BeCaSbH (P3m1, trigonal), (011̄1) facet by r²SCAN (remark: may be polar) -> surface energy γ 0.72 J m-2
Lu₂BaTe₄ (Pnma, orthorhombic), (001) facet by PBEsol -> surface energy γ 0.54 J m-2
Mg₅GdSb₄ (P3̄m1, trigonal), (101̄1) facet by r²SCAN (remark: perhaps lowered by a distortion) -> surface energy γ 0.54 J m-2
Na₂S₄O₆·2H₂O (C2, monoclinic), (111̄) facet by r2SCAN+rVV10 -> surface energy γ 0.33 J m-2
LiHoPd6O8 (Pm-3), (110) surface by r2SCAN+rVV10 -> surface energy γ 1.79 J m-2
YMn2GeSi (I4mm), (001) surface by r²SCAN -> surface energy γ 1.62 J m-2
ZnCd₂S₃ (Cmc2₁, orthorhombic), (310) facet by r²SCAN -> surface energy γ 0.44 J m-2
MgAg₂GeO₄ (Pc, monoclinic), (010) facet by r²SCAN -> surface energy γ 0.78 J m-2
TbTiGe (I4/mmm), (001) surface by r²SCAN -> surface energy γ 0.89 J m-2
FeCuO₃ (R3̄, rhombohedral), (011̄2) facet by r²SCAN -> surface energy γ 0.99 J m-2
CdHg₂S₃ (Cmc2₁, orthorhombic), (310) facet by r2SCAN+rVV10 (remark: perhaps lowered by a distortion) -> surface energy γ 0.38 J m-2
NaH₅P₂O₆ (Cc, monoclinic), (112) facet by r²SCAN -> surface energy γ 0.25 J m-2
Sc3MgCo8 (R3m), (11-20) surface by r²SCAN -> surface energy γ 2.09 J m-2
Ca₅P₈ (C2/m, monoclinic), (010) facet by r2SCAN+rVV10 -> surface energy γ 0.85 J m-2
MoLi₃O₄ (Pmmn, orthorhombic), (023) facet by r²SCAN -> surface energy γ 0.48 J m-2
WSi (P213), (312) surface by r²SCAN -> surface energy γ 2.60 J m-2
Al₂Zn₃Te₆ (R3, rhombohedral), (022̄1) facet by r²SCAN -> surface energy γ 0.41 J m-2
SnCaSr (Pnma, orthorhombic), (201) facet by r2SCAN+rVV10 -> surface energy γ 0.83 J m-2
SmMoFe11 (Imm2), (010) surface by r²SCAN -> surface energy γ 2.25 J m-2
Sr₂FeC₂N₂ (Ibam, orthorhombic), (010) facet, NSP calculation by r²SCAN -> surface energy γ 0.64 J m-2
Ti15VO24 (P1), (01-1) surface by r²SCAN -> surface energy γ 1.45 J m-2
wurtsalt ZrZnN₂ (P3m1, trigonal), (101̄1) facet by r²SCAN -> surface energy γ 1.40 J m-2
V₆O₁₃ (C2/m, monoclinic), (001) facet by r²SCAN -> surface energy γ 0.40 J m-2
GaCdAgTe₃ (Cm, monoclinic), (112) facet by r2SCAN+rVV10 -> surface energy γ 0.39 J m-2
CdLi₂GeSe₄ (I4̄, tetragonal), (110) facet by r²SCAN -> surface energy γ 0.52 J m-2
PtCaSb (Pnma, orthorhombic), (201) facet by r2SCAN+rVV10 -> surface energy γ 1.07 J m-2
ZrCdF₆ (Fm3̄m, cubic), (100) facet by r²SCAN -> surface energy γ 0.33 J m-2
Mn₃Ti₂Ge (P6₃/mmc, hexagonal), (101̄2) facet by r²SCAN -> surface energy γ 1.98 J m-2
Mg₂BaSb₂ (P3̄m1, trigonal), (202̄1) facet by r²SCAN -> surface energy γ 0.53 J m-2
NbRuSr₂O₆ (I4/m, tetragonal), (121) facet by r²SCAN -> surface energy γ 1.41 J m-2
Al₂Pd₂La (P4/nmm, tetragonal), (113) facet by r²SCAN -> surface energy γ 1.31 J m-2
SrFeC (P4/nmm), (001) surface by r2SCAN+rVV10 -> surface energy γ 0.67 J m-2